Computed values

WSTe (space group P6̄m2) / PBE+D3(BJ) (remark: doubtful) / density: 9.303 g/cm³